LaInF6 (R-3) | SevenNet-l3i5 (machine-learned potential) | G_VRH: 15.37 GPa | Young's modulus E in the Hill approximation: 40.00 GPa | elastic stiffness coefficient c11: 55.48 GPa | elastic stiffness coefficient c12: 12.92 GPa | elastic stiffness coefficient c13: 29.78 GPa | elastic stiffness coefficient c33: 48.90 GPa
Ag3Tl3Te5Se (Cm) | PET-MAD-S 1.6 (machine-learned potential) | G_VRH: 17.10 GPa | Young's modulus E in the Hill approximation: 45.48 GPa | Γ-point frequency of the computational cell's topmost phonon branch: 128.3 cm-1 | mixing enthalpy with respect to R-3m AgTlSe2 and R-3m AgTlTe2: 1.292 meV/atom | polycrystalline Poisson's ratio ν (Hill average): 0.330 | polycrystalline longitudinal sound velocity: 2.847 km s⁻¹
Pb3ZnSTe2Se (Pm) | PET-OMAD-S (machine-learned potential) | G_VRH: 12.86 GPa | Young's modulus E in the Hill approximation: 33.65 GPa | Γ-point frequency of the computational cell's topmost phonon branch: 215.9 cm-1 | mixing enthalpy with respect to Amm2 Pb3ZnSTe3 and Amm2 Pb3ZnSSe3: 12.43 meV/atom | polycrystalline Poisson's ratio ν (Hill average): 0.308 | polycrystalline longitudinal sound velocity: 2.513 km s⁻¹
vacancy-ordered double perovskite Cs2TeCl6 (Fm-3m) | DFT (PBEsol) | G_VRH: 6.18 GPa | Young's modulus E in the Hill approximation: 15.63 GPa | elastic stiffness coefficient c11: 17.65 GPa | elastic stiffness coefficient c12: 7.77 GPa | elastic stiffness coefficient c44: 7.18 GPa
AgCuZnSiSe4 (I-4) | PET-OMat-S (machine-learned potential) | G_VRH: 21.66 GPa | Young's modulus E in the Hill approximation: 57.62 GPa | elastic stiffness coefficient c11: 75.27 GPa | elastic stiffness coefficient c12: 44.02 GPa | elastic stiffness coefficient c13: 48.50 GPa | elastic stiffness coefficient c33: 76.07 GPa
VMoSi2 (Pmm2) | PET-OMAD-S (machine-learned potential) | G_VRH: 47.99 GPa | Young's modulus E in the Hill approximation: 132.6 GPa | polycrystalline Poisson's ratio ν (Hill average): 0.382 | polycrystalline longitudinal sound velocity: 6.367 km s⁻¹ | transverse acoustic velocity vT in polycrystalline form: 2.787 km s⁻¹ | Debye temperature (elastic): 392.1 K
Ba3Sc4O9 (R-3) | DFT (PBEsol) | G_VRH: 66.02 GPa | Young's modulus E in the Hill approximation: 169.6 GPa | polycrystalline Poisson's ratio ν (Hill average): 0.284 | polycrystalline longitudinal sound velocity: 6.362 km s⁻¹ | transverse acoustic velocity vT in polycrystalline form: 3.493 km s⁻¹
Ba3Sr3P3ICl2 (Cm) | DFT (PBEsol) | G_VRH: 17.18 GPa | Young's modulus E in the Hill approximation: 43.47 GPa | Γ-point frequency of the computational cell's topmost phonon branch: 246.7 cm-1 | mixing enthalpy with respect to R3m BaSrPCl and R3m BaSrPI: 14.87 meV/atom | polycrystalline Poisson's ratio ν (Hill average): 0.265 | polycrystalline longitudinal sound velocity: 3.649 km s⁻¹
Sr2LaSbO6 (C2/m) | MACE-MPA-0 (machine-learned potential) | G_VRH: 39.72 GPa | Young's modulus E in the Hill approximation: 106.7 GPa | polycrystalline Poisson's ratio ν (Hill average): 0.343 | polycrystalline longitudinal sound velocity: 5.422 km s⁻¹ | transverse acoustic velocity vT in polycrystalline form: 2.650 km s⁻¹ | Debye temperature (elastic): 354.6 K
Pb7S3Se4 (R3m) | PET-OMAD-S (machine-learned potential) | G_VRH: 23.60 GPa | Young's modulus E in the Hill approximation: 61.16 GPa | elastic stiffness coefficient c11: 80.68 GPa | elastic stiffness coefficient c12: 27.04 GPa | elastic stiffness coefficient c13: 42.24 GPa | elastic stiffness coefficient c33: 65.29 GPa
Sr4SSe3 (Pmmm) | PET-MAD-S 1.6+D3(BJ) (machine-learned potential) | G_VRH: 32.64 GPa | Young's modulus E in the Hill approximation: 79.77 GPa | polycrystalline Poisson's ratio ν (Hill average): 0.222 | polycrystalline longitudinal sound velocity: 4.576 km s⁻¹ | transverse acoustic velocity vT in polycrystalline form: 2.736 km s⁻¹ | Debye temperature (elastic): 291.8 K
MgCdZn5S7 (R3m) | MACE-MPA-0 (machine-learned potential) | G_VRH: 24.75 GPa | Young's modulus E in the Hill approximation: 65.79 GPa | elastic stiffness coefficient c11: 104.8 GPa | elastic stiffness coefficient c12: 45.41 GPa | elastic stiffness coefficient c13: 38.76 GPa | elastic stiffness coefficient c33: 121.9 GPa